Q: What does PBEsol on HSE06 geometries give for a Ga dangling bond (backed by three As) with Si in place of the Ga (charge +1; spin moment 1 μB; 1.0 Å into the In0.5Ga0.5As from the interface; nearest its centre are Si at 0.0 Å, As at 2.4 Å and As at 2.4 Å) in a stack of Al$_{2}$O$_{3}$/In$_{0.5}$Ga$_{0.5}$As(110) interface (remark: atoms' shifts narrowly missed their lab check; one small model of the interface; the alloy is an ordered stand-in)?
A: The defect-induced initial-state As 3d binding-energy shift averaged over 2 atoms 2.4 Å from the defect center (lower-valued of 2 site types at that distance) is 0.56 eV, the initial-state As 3d core-level shift (CLS) in binding energy due to the defect for a single atom at 2.4 Å from its centre (higher in value of 2 inequivalent sites there) is 0.62 eV, the defect-induced In 3d XPS binding energy shift in the initial-state approximation, averaged over 2 atoms located 3.9 Å from the center of the defect is 0.26 eV, the initial-state O 1s XPS shift produced by the defect at a single atomic site 3.9 Å from its center is 0.17 eV, the initial-state Ga 2p XPS shift produced by the defect at a single atomic site 4.0 Å from its center is 0.27 eV and the defect-induced In 3d XPS binding energy shift in the initial-state approximation, averaged over 2 atoms located 4.1 Å from the center of the defect is 0.28 eV.